Simulation summary

[LDA on r2SCAN+rVV10 geometries] a free-standing (111) film of 3 cation layers cut from polar orthorhombic (Pca21) ZrO2, polar axis c, with 4 H2O taken up on each face per 46 Å² cell (remark: not checked against measurements; some molecules are loosely bound and turn easily; sensitive to the arrangement of H): E_vac(P+ face) − E_vac(P− face) = -0.43 eV